First-principles data

| Crystal | Symmetry | System | Method | Remark | Surface energy per unit area [J m-2] |
|---|---|---|---|---|---|
| HgZn3Se4 | P3m1 | (11-20) surface, 6.1 Å film | N12 | doubtful: it includes the strain energy of another functional's geometry | 0.18 |
| SrCuBi | P-6m2 | (11-20) surface, 18.2 Å film | r2SCAN | - | 0.75 |
| Mg2Rh | I4/mmm | (110) surface, 8.9 Å film | WC | doubtful: it includes the strain energy of another functional's geometry | 1.45 |
| Sc6ZnTe2 | P-62m | (10-10) surface, 6.7 Å film | r2SCAN+SOC | doubtful: it includes the strain energy of another functional's geometry | 0.92 |
| PtNi6Zn2 | C2/m | (100) surface, 7.6 Å film | HSE06 | doubtful: it includes the strain energy of another functional's geometry | 1.30 |
| Ir2Rh | I41/amd | (001) surface, 22.9 Å film | optB86b-vdW | doubtful: it includes the strain energy of another functional's geometry | 3.13 |
| YCuBi2 | P4/nmm | (101) surface, 8.1 Å film | r2SCAN | - | 0.56 |
| Y2ScAlO6 | R-3 | (11-20) surface, 8.2 Å film | PBEsol | - | 1.23 |